DFT results

formula; case; method; remark; core-level C 1s binding energy (from the vacuum level of the adsorbate-free surface, calibrated to one measured line) [eV]
(101) surface of α-cristobalite SiO2 with a single-silanol density of 4.9 nm⁻²; "C atom (in C6H19GaN3; bonded to 3 H and N; C-N 1.44 Å; one of 4 alike) of reacted Ga(NMe2)3 (turned into C6H19GaN3 (with H from the slab, on O)), adsorption density 0.61 nm⁻²"; r²SCAN ΔSCF on r²SCAN+rVV10 geometries; "its lab check passed, but had no case like this; other products may be lower"; 291.35